First-principles data

Within r²SCAN, YPtGa (space group Pnma) is found to have a field gradient Vzz (Pt) of 27.6 ×10²¹ V/m² and a field gradient's asymmetry (Pt) of 0.32.
Sr3IrZn (space group Pmmn) was studied in r²SCAN, where its field gradient Vzz (Ir) equals 11.1 ×10²¹ V/m², its field gradient's asymmetry (Ir) equals 0.07, its quadrupole coupling size (Ir) equals 219 MHz and its highest NQR line (Ir) equals 110 MHz.
AuAsTe2 (space group P2) was studied in r2SCAN+rVV10, where its field gradient Vzz (Au) equals -41.4 ×10²¹ V/m², its field gradient's asymmetry (Au) equals 0.38, its quadrupole coupling size (Au) equals 547 MHz and its highest NQR line (Au) equals 280 MHz.
Within r²SCAN, Ba5Hg (space group C2/m) is found to have a field gradient Vzz (Hg) of -8.22 ×10²¹ V/m², a field gradient's asymmetry (Hg) of 0.51, a quadrupole coupling size (Hg) of 76.9 MHz and a highest NQR line (Hg) of 40.1 MHz.